DFT results

With SevenNet-l3i5 (machine-learned potential), we obtain for tetragonal vanadium molybdenum silicide (V$_{4}$MoSi$_{3}$) (#140) a min. optical phonon freq. at Γ (imag. as negative) of 61.94 1/cm.